Simulation summary

formula; symmetry; system; method; remark; integrated spin magnetization in the atom's Voronoi volume [electrons]
monoclinic hafnium oxide; -; Mg–Y defect pair (Mg_Hf–Y_Hf), charge 0, spin 1/2, about C1 symmetry, nucleus: Hf with 7 O at 2.09 to 2.26 Å, 3.1 Å from the atom with the most spin; r2SCAN on HSE06 geometries; -; -0.006
3C-silicon carbide; -; vanadium on the Si site, 3C polytype, charge 0, spin 1/2, about D2d symmetry, nucleus: V with 4 C at 1.96 Å, part of the defect and with the most spin; r2SCAN on HSE06 geometries; -; 0.969
diamond cubic silicon; Fd-3m; Sn–Cu defect pair (Sn_Si–Cu_i), charge 0, spin 1/2, about C2v symmetry, nucleus: Si with 4 Si at 2.36 to 2.39 Å and 1 Cu at 2.44 Å, 2.44 Å from the atom with the most spin, mean of 2 alike; PBEsol on HSE06 geometries; probably depends on the cell's size; 0.018